PET-OMat-S (machine-learned potential) run on rhombohedral Pt₃RuNb₂ (space group R3̄m) finished: bulk modulus = 232 GPa
rVV10 run on NiO₂ (nickel dioxide), 2D sheet, two layers, turned 180°, O over O finished: EA = 7.1 eV
r2SCAN meta-GGA run on Co2InS2 (space group I4/mmm) finished: D(E) averaged from about 0.4 eV below to about 0.4 eV above E_F = 0.592 states/eV per atom, spin polarization near E_F = 26.14 %, largest single-site spin moment (m_max) = 0.878 μB
MACE-MPA-0 (machine-learned potential) run on tetragonal Ga₂Au₂Ba (space group P4/nmm) finished: modulus of rigidity (Hill average) = 20.84 GPa, Young's modulus (Voigt–Reuss–Hill average) = 55.56 GPa, C11 = 93.45 GPa, C12 = 25.97 GPa, C13 = 46.27 GPa, C33 = 74.97 GPa
HSE06 hybrid DFT run on TlAgSe (space group P4/nmm) finished: median photon energy of the optical transitions = 3.828 eV
r²SCAN+D3(BJ) run on SrH2S2, sheet, two layers, parallel, H over S finished: E_vac − E_VBM = 5.5 eV
r2SCAN meta-GGA run on CrB-type YGe (space group Cmcm) finished: D(E) averaged from about 0.4 eV below to about 0.4 eV above E_F = 0.467 states/eV per atom
TASK run on orthorhombic TaTeSe₃ (space group Ama2) finished: computed bandgap energy = 0.0 eV
PET-OMat-S (machine-learned potential) run on monoclinic GaInTa₂Hf₂ (space group P2/c), 2 + 2 superlattice finished: atomic volume = 20 Å3/atom
DFT (PBEsol) run on Sr3CaCuAgSb2 (space group Pmm2), 1 + 1 superlattice finished: atomic volume = 28 Å3/atom
DFT (PBEsol) run on tetragonal RhRuMoW (space group P4mm), 1 + 1 superlattice finished: atomic volume = 14 Å3/atom
HSE12s run on monoclinic GdCsSeS (space group P2/c), 2 + 2 superlattice finished: computed bandgap energy = 2.5 eV
r2SCAN meta-GGA run on tetragonal Al₂CuRuCo (space group P4mm), 1 + 1 superlattice finished: crystallographic density D_x = 7.505 g/cm³, ⟨d_NN⟩ = 2.497 Å, a = 2.901 Å, lattice constant c = 14.60 Å, avg. distance from Ru to its 8 NNs = 2.565 Å, avg. distance from Co to its 8 NNs = 2.478 Å
SCAN+rVV10 run on trigonal CuZr₂AsP (space group P3m1), 2 + 2 superlattice finished: computed bandgap energy = 0.0 eV
r2SCAN meta-GGA run on tetragonal SnInCo (space group P4/nbm), 2 + 2 superlattice finished: Debye temperature Θ_D from the average sound velocity = 309.9 K
DFT (PBEsol) run on orthorhombic PtPdSr₆Ba₄ (space group Pmmm), 1 + 1 superlattice finished: D(E) averaged from about 0.4 eV below to about 0.4 eV above E_F = 1.024 states/eV per atom
LDA (VWN) run on tetragonal Al₂CoIr₂FeMn₂ (space group P4̄m2) finished: magnetic moment = 0.9 Bohr magnetons per atom
SevenNet-0 (machine-learned potential) run on CsScO2 (space group R-3m) finished: formation energy = -2.6 eV/atom
r2SCAN meta-GGA run on rhombohedral AlPdCaGe (space group R3m) finished: computed bandgap energy = 0.0 eV
HSE06+D3 run on BSe, sheet finished: computed bandgap energy = 3.5 eV
HSE06 hybrid DFT run on tetragonal Mg₂CdTi (space group P4/mmm) finished: computed bandgap energy = 0.0 eV
DFT (PBEsol) run on rhombohedral Cu₂SiGeAs₂Te₂ (space group R3m), 1 + 1 superlattice finished: formation energy = 0.0 eV/atom
r2SCAN meta-GGA run on Ru2Pt3 (space group R-3m) finished: formation energy = 0.0 eV/atom
DFT (PBEsol) run on inverse Heusler Mn2CoSi (space group F-43m) finished: crystallographic density D_x = 7.657 g/cm³, ⟨d_NN⟩ = 2.402 Å, a = 5.548 Å, avg. distance from Si to its 8 NNs = 2.402 Å